Q: What does DFT (PBEsol) give for Ir (space group Fm3̄m) (stretched along [110], otherwise unconstrained) (remark: the same calculation in r2SCAN missed its lab check; in r2SCAN an instability sets in before the peak)?
A: The ideal tensile strength (first maximum of the true stress) is 31.5 GPa.

Q: What does DFT (r2SCAN) give for a Zn atom (neighbours O at 1.92, 1.99 and 2.06 Å; nearest metal Zn at 2.99 Å; 1.9 Å from the defect) at an O vacancy (charge +1; the missing O was bonded to 4 Zn; nearest metals Zn at 1.8 Å, Zn at 1.9 Å, Zn at 2.0 Å, Zn at 2.5 Å and Zn at 3.2 Å) in amorphous oxide of In and Zn in the atomic ratio 1:5 (remark: a learned potential made the glass; this form is never the stable one in HSE06)?
A: The s-projected atomic spin population (PAW sphere) is 0.026 electrons, the np↑ − np↓ within the atomic PAW sphere is 0.034 electrons and the net spin of d character in the atom's projector augmented-wave sphere is 0.010 electrons.

Q: What does HSE06+rVV10 on r2SCAN+rVV10 geometries give for Re (single atom) / free-standing pristine 1L 1H-WS₂ (remark: the same calculation in r2SCAN+rVV10 missed its lab check; a second code binds it more weakly; a lower state that displaces an atom of the sheet isn't counted)?
A: The Eb at the lowest-energy site, relative to the free atom (positive = bound) is 1.05 eV.

Q: What does ωB97M-V//ωB97X-D3(BJ) give for gaseous Cu(NEtMe) (name: (ethylmethylamido)copper)?
A: The energy change of the cation on relaxation from the neutral geometry is -0.27 eV and the negative-ion energy change on relaxing from the neutral's geometry is -0.06 eV.

Q: What does unimolecular rate theory on ωB97M(2)//PBE0-D3(BJ) give for gaseous CF2CCHC(CF2)OH (p = 10 Pa, p(N₂) = 100 Pa) (remark: the same calculation in ωB97M-V missed its lab check on main-group rates; faster routes may be missing)?
A: The log₁₀ k_uni,tot (s⁻¹), upper bound for one-step decomposition at T = 100 °C is -30.6, the log₁₀ k_uni,tot (s⁻¹), upper bound for one-step decomposition at T = 200 °C is -20.6, the log₁₀ k_uni,tot (s⁻¹), upper bound for one-step decomposition at T = 300 °C is -14.1, the log₁₀ k_uni,tot (s⁻¹), upper bound for one-step decomposition at T = 400 °C is -9.5 and the temperature at which the maximum estimate of the total one-step unimolecular dissociation rate reaches 0.01 s⁻¹ is 665 °C.

Task: estimate the transition-state theory on r2SCAN+rVV10 result for the reaction O-H* + HfCpCl3 → O-Hf(C5H5)Cl2* + HCl (HfCpCl3 = trichloro(cyclopentadienyl)hafnium) on amorphous Ta₂O₅ surface with an OH density of 4.7 nm⁻² (at a gas pressure of 10 Pa, in a 1.27 nm² simulation cell) (remark: this method missed its lab check on sticking probabilities; includes a surface proton's move; one patch of a glass that a learned potential made; other bonds change too; the slab has a lower form; with estimated vibrations).
Answer: Arrhenius activation energy Ea with the adsorbed state as initial state, T = 250 °C 0.85 eV, log10 of the forward prefactor in s⁻¹ at 250 °C, with the adsorbed state as the initial state 12.6 and decadic logarithm of the rate coefficient in s⁻¹ for reaction out of the adsorbed state at 250 °C 4.5

Q: What does HSE06-D3(BJ)//r2SCAN+rVV10 give for the reaction Hf(Me2amd)2* + 2 F* → Hf vacancy + HfF2(Me2amd)2(g) (Me2amd = N,N'-dimethylacetamidinate) at a top Hf atom (originally bonded to 5 F and 1 O) on amorphous HfO₂ surface with an F coverage of 6.7 nm⁻² (1.19 nm² slab cell) (remark: not checked against measurements; a state may be metastable; crowded by its periodic images; one patch of a glass that a learned potential made; the surface is metastable, as it has a lower form)?
A: The ΔE_des of the etch product is 4.57 eV.

Q: What does DFT (r2SCAN) give for an interstitial O2 molecule in amorphous In-Ga-Zn oxide (In:Ga:Zn = 1:3:6) (at a site beside a void where it rests at charge 0 as a triplet O2 molecule, with O bonded to Zn at 2.43 Å, and O bonded to no metal, Fermi level at the conduction band minimum, against O2 gas) (remark: a learned potential made the glass; not checked against measurements, and a related check on crystals missed; without dispersion; one site in one model)?
A: The defect formation energy, q = 0 is 0.50 eV, the defect formation energy, q = -1 is -0.14 eV and the defect formation energy, q = -2 is -0.18 eV.